Simulation summary

1. RhAg₂RbF₆ in No. 148: PET-MAD-S 1.6+D3(BJ) (machine-learned potential) volume 16.2 Å^3/atom
2. Ti2CuZn in Cmmm: r2SCAN+rVV10 net magnetization 0.42 Bohr magnetons per atom
3. Ta3Nb2Mo in Cmmm: DFT (r2SCAN) density 13.01 g/cm3, average nearest-neighbor distance ⟨dNN⟩ 2.764 Å, cell length a 3.275 Å, cell length b 13.72 Å, c 4.686 Å, Nb–neighbour distance averaged over the 8 closest atoms 2.829 Å
4. FrAgHgS2 in I-4m2: TASK electron band mass 0.28 m₀
5. Sn₂AgHf in No. 123: DFT-PBEsol average DOS within approximately ±0.2 eV of the Fermi level 0.450 states/eV per atom, avg. Fermi velocity vF 5.618 10⁵ m/s, polycrystalline shear modulus in the Voigt-Reuss-Hill approximation 22.73 GPa, isotropic Young's modulus in the Voigt–Reuss–Hill (VRH) scheme 63.35 GPa, elastic stiffness coefficient c11 113.0 GPa, elastic stiffness coefficient c12 101.0 GPa
6. La₄Mg₆CaBa in No. 139: DFT (r2SCAN) average DOS within approximately ±0.4 eV of the Fermi level 0.936 states/eV per atom, ω_max(Γ) of the simulation cell 200.9 1/cm, mixing enthalpy with respect to P4/mmm BaMg₃La₂ and P4/mmm CaMg₃La₂ 6.136 meV atom⁻¹
7. CaSbO2Cl in P21/m, +1% biaxial strain in the (001) plane: DFT (r2SCAN) cell length a 6.516 Å, cell length b 4.062 Å, c 7.568 Å, density 3.933 g/cm3, average nearest-neighbor distance ⟨dNN⟩ 2.226 Å, minimum first-shell distance around O 1.959 Å
8. AlGa₂PSb₂ in No. 156, -1% (101̄0) biaxial strain: SCAN average DOS within approximately ±0.2 eV of the Fermi level 0.034 states/eV per atom
9. AgMgI₃ in No. 148: DFT-PBEsol electron band mass 0.23 m₀
10. ordered Mg₀.₅Hg₀.₅Se in No. 122: hybrid DFT (HSE06) volume 27.8 Å^3/atom
11. Pd₃Zr in No. 221: r2SCAN-L average DOS within approximately ±0.2 eV of the Fermi level 0.487 states/eV per atom, avg. Fermi velocity vF 2.375 10⁵ m/s
12. Ni₃ScMg₂ in No. 123: HSE12 (remark: without LO-TO splitting) highest optical phonon frequency at Γ 342 1/cm
13. NiPd3In8 in Pm-3m: MACE-MPA-0 (machine-learned potential) incompressibility 68 GPa
14. In₂Lu₂S in No. 166: hybrid DFT (HSE06) volume 24.8 Å^3/atom
15. GaFrO₂ in No. 122: DFT-PBEsol density 7.440 g/cm3, average nearest-neighbor distance ⟨dNN⟩ 2.172 Å, cell length a 5.950 Å, c 8.190 Å, average distance from the Ga site to its 4 nearest neighbors 1.856 Å
16. Ba2ZnSeO6 in Fm-3m, +1.2% biaxial strain in the (001) plane: r2SCAN+D3(BJ) volume 12.6 Å^3/atom
17. AlCu₄Ti in No. 216: MS-B86bl average DOS within approximately ±0.2 eV of the Fermi level 0.820 states/eV per atom
18. GeO in No. 87: rVV10 min. optical phonon freq. at Γ (imag. as negative) 51.21 1/cm
19. Ga₂AgLiS₄ in No. 121, biaxially strained by +2.4% in the (001) plane, cell otherwise fixed: DFT-PBEsol energy relative to the unstrained structure 8.982 meV atom⁻¹, half-trace of the in-plane stress tensor (compression negative) 2.925 GPa
20. Ga₂SrSe₂Te₂ in No. 66: DFT (LDA) volume 28.1 Å^3/atom
21. Al₃CuIrMo in No. 10: SevenNet-0 (machine-learned potential) volume 17.0 Å^3/atom
22. AgNi2AlO4 in I-42m: DFT-PBEsol net magnetization 0.50 Bohr magnetons per atom
23. TaCuAuAgTe₄ in No. 16: DFT-PBEsol incompressibility 29 GPa
24. RuMoTi in No. 129: SevenNet-l3i5 (machine-learned potential) incompressibility 217 GPa
25. K₂CsAsO₄ in No. 121, pressurized to 10 GPa: DFT (LDA) calculated energy gap 4.41 eV
26. D0c AlPt₃: BEEF-vdW volume 15.3 Å^3/atom
27. Ca₂N₂S in No. 15, uniaxial ε_[010] = +1.6%, ε⊥ = 0: DFT-PBEsol (remark: without LO-TO splitting) highest optical phonon frequency at Γ 1572 1/cm
28. TaHfO₄ in No. 109: DFT (LDA) (remark: doubtful: it includes the strain energy of another functional's geometry) ΔEf -3.36 eV per atom
29. PdAgP in No. 216: WC average DOS within approximately ±0.2 eV of the Fermi level 0.552 states/eV per atom, avg. Fermi velocity vF 7.097 10⁵ m/s
30. Co₂Ru₂YLaB₄ in No. 21: hybrid DFT (HSE06) (remark: without LO-TO splitting) highest optical phonon frequency at Γ 763 1/cm
31. TaHfScO₆ in No. 102, uniaxial ε_[100] = +4.5%, ε⊥ = 0: GW (G0W0 from r2SCAN) calculated energy gap 5.02 eV
32. Na₂RbH₂F in No. 139: DFT-PBEsol electron band mass 1.02 m₀